Simulation summary

Hf4ZrC5 [I4/mmm]; HSEsol; DOS near E_F (about ±0.4 eV): 0.095 states/eV per atom
RuZn3 [I4/mmm, tetragonal]; DFT-LDA; DOS near E_F (about ±0.4 eV): 0.438 states/eV per atom
MgAu7Al2 [Fmmm, orthorhombic]; DFT (r2SCAN); DOS near E_F (about ±0.4 eV): 0.281 states/eV per atom
InGaAsSb [P4mm, tetragonal], Si atom occupying an As lattice site, 1 of 8 replaced; DFT (PBEsol); DOS near E_F (about ±0.4 eV): 0.408 states/eV per atom
Ir2RhPt [P4/mmm], neutral Pt-on-Ir antisite, 32-atom cell; r2SCAN+SOC; DOS near E_F (about ±0.4 eV): 1.223 states/eV per atom
Sn2Pt3S2Se8 [P3m1, trigonal]; HSE06+D3(BJ) (remark: doubtful: the average over energy may be far from the value at the Fermi level itself, and can even change the other way); DOS near E_F (about ±0.4 eV): 0.061 states/eV per atom
In8GaSn6 [R-3, rhombohedral], Mg atom occupying an In lattice site (13-fold site), 1 of 16 replaced; hybrid DFT (HSE06); DOS near E_F (about ±0.4 eV): 0.398 states/eV per atom
Mn2Fe3 [P4/mmm, tetragonal]; DFT (r2SCAN) (remark: doubtful: the cells may be in different spin or electronic states, so their differences needn't come from the stated change); DOS near E_F (about ±0.4 eV): 0.824 states/eV per atom; spin polarization P close to the Fermi level: -22.40 %; maximum spin magnetic moment on a single atom: 3.560 Bohr magnetons